Simulation summary

crystal	symmetry	theory	remark	ΔE_f [eV/atom]	observed
orthorhombic GaAlNSb	Pmc21, no. 26	DFT-LDA	doubtful: it includes the strain energy of another functional's geometry	-0.36	-
orthorhombic Zr2CB	Pmma, no. 51	SevenNet-0 (machine-learned potential)	-	-0.57	-
tetragonal LaScPtSi2	I-4m2, no. 119	DFT (PBEsol)	-	-1.04	-
tetragonal CaSn2S3	I4/mmm, no. 139	DFT-LDA	-	-1.12	-
monoclinic SnPbS2	Pm, no. 6	DFT-LDA	-	-0.58	-
orthorhombic SnHfO4	Pmmm, no. 47	MACE-MPA-0+D3(BJ) (machine-learned potential)	-	-2.83	-
orthorhombic Sc6Zn2HgAl3	Cmmm, no. 65	PET-OMAD-S (machine-learned potential)	-	-0.45	-
tetragonal ordered Hf0.5Ti0.5Cu2In	P4/mmm, no. 123	HSE06 hybrid DFT	-	-0.18	-
rhombohedral Ca2Co3Cu	R-3m, no. 166	MACE-MPA-0 (machine-learned potential)	-	0.07	-
rhombohedral MgLaPd2	R-3m, no. 166	MS-B86bl	-	-0.74	-
orthorhombic InGa2Sb3	Pmm2, no. 25	revTPSS	doubtful: it includes the strain energy of another functional's geometry	-0.06	-
PbSiC3	R-3m	DFT-LDA	doubtful: it includes the strain energy of another functional's geometry	1.14	-
tetragonal ordered CdS0.25Se0.25Te0.5	I-42m, no. 121	WC	doubtful: it includes the strain energy of another functional's geometry	-0.46	-
monoclinic ordered CuGe2Sb0.5As2.5	Cm, no. 8	PET-OMat-S (machine-learned potential)	-	0.01	-
tetragonal Mo2PtNi	P4/mmm, no. 123	r2SCAN meta-GGA	-	-0.13	-
tetragonal Al2Zr2Zn	I4/mmm, no. 139	r2SCAN meta-GGA	-	-0.32	-
tetragonal indium phosphide	I4/m, no. 87	DFT (PBEsol)	-	0.15	InP (F-43m): formation enthalpy = -88.7 kJ/mol, or -0.46 eV/atom (298 K)
hexagonal BaMgAs2	P-6m2, no. 187	LAK	doubtful: it includes the strain energy of another functional's geometry	-0.77	-
triclinic MgGa2S3Se	P1, no. 1	SevenNet-l3i5 (machine-learned potential)	-	-0.87	-
tetragonal Cs2PbCl5Br	I4mm, no. 107	PET-OMat-S+D3(BJ) (machine-learned potential)	-	-1.61	-
rhombohedral MoAl5	R-3c, no. 167	AM05	doubtful: it includes the strain energy of another functional's geometry	-0.23	-
tetragonal Cd4Zn2Al	I4/mmm, no. 139	vdW-DF-cx	doubtful: it relaxed to a cell whose proportions differ from the given one's by over 8%	0.18	-
monoclinic Cs2SrSn2Se4	C2/m, no. 12	SCAN	doubtful: it includes the strain energy of another functional's geometry	-1.22	-
cubic YLaPdCu	F-43m, no. 216	optB88-vdW	-	-0.54	-